[PBE] TiRuSi (space group Pnma), +3% shear strain between [001] and [010]: nearest-neighbor distance averaged over all atoms = 2.483 angstrom, minimum first-shell distance around Ti = 2.691 angstrom, longest center-to-vertex distance in the Ti coordination polyhedron = 3.498 angstrom
[r2SCAN] RuIr3O8 (space group C2/m), +3% shear strain between [001] and [100]: nearest-neighbor distance averaged over all atoms = 1.961 angstrom, minimum first-shell distance around Ir = 1.942 angstrom, longest center-to-vertex distance in the Ir coordination polyhedron = 2.018 angstrom
[PBE] ordered Ge1.5Si1.5N4 (space group Cc), +2% biaxial strain in the (100) plane, other dimensions held: nearest-neighbor distance averaged over all atoms = 1.785 angstrom, minimum first-shell distance around N = 1.745 angstrom, longest center-to-vertex distance in the N coordination polyhedron = 1.910 angstrom
[r2SCAN] ordered Sn0.5Si0.5O2 (space group Cmmm), +6.75% shear strain between [001] and [010]: nearest-neighbor distance averaged over all atoms = 1.815 angstrom, minimum first-shell distance around Sn = 2.013 angstrom, longest center-to-vertex distance in the Sn coordination polyhedron = 2.070 angstrom